First-principles data

| compound | symmetry | case | functional | electron effective mass [m0] |
|---|---|---|---|---|
| HgMg₂PbSe₄ | P3m1, trigonal | (3,3) superlattice | r2SCAN meta-GGA | 0.19 |
| F₄SrZn | P4/mmm, tetragonal | - | DFT-LDA | 0.47 |